At the r2SCAN+rVV10 level, F₄Sn in Ccce, #68 shows a net magnetic moment of 0.0 μB per atom.
At the r2SCAN+rVV10 level, AgCl₆Tc in R3̄, #148 shows a net magnetic moment of 0.2 μB per atom.
According to r2SCAN, Pb₆PdTl in P4bm, #100 has a net magnetic moment of 0.0 μB per atom.
At the r2SCAN+rVV10 level, O₂TeU₂ in I4/mmm, #139 shows a net magnetic moment of 0.0 μB per atom.
According to r2SCAN, HfNi3 in R-3m has a net magnetic moment of 0.0 μB per atom.
According to r2SCAN, Hg2Ti4N3 in P-3m1 has a net magnetic moment of 0.0 μB per atom.
According to r2SCAN, Ga₂Lu₆Ni in Immm, #71 has a net magnetic moment of 0.0 μB per atom.
At the r2SCAN+rVV10 level, AsNSr₃ in Pnma, #62 shows a net magnetic moment of 0.0 μB per atom.
According to r2SCAN, ScMgGe in Pnma has a net magnetic moment of 0.1 μB per atom.
At the r2SCAN+U level, B₂Mn₃O₆ in C2/m, #12 shows a net magnetic moment of 0.0 μB per atom.
At the r2SCAN level, O₄Pr₂Zn in Cmce, #64 (remark: 4f moments left out) shows a net magnetic moment of 0.0 μB per atom.
According to r2SCAN+rVV10, K₂N₄TaTc in P2₁, #4 has a net magnetic moment of 0.0 μB per atom.
According to r2SCAN, O₈RbS₂Sc in P3̄c1, #165 has a net magnetic moment of 0.0 μB per atom.
According to r2SCAN, CN₂Tl₂ in C2/m, #12 has a net magnetic moment of 0.0 μB per atom.
At the r2SCAN level, K₂MnPbS₄ in I222, #23 shows a net magnetic moment of 0.4 μB per atom.
According to r2SCAN, LaMg₃P₃ in P6₃/mmc, #194 has a net magnetic moment of 0.0 μB per atom.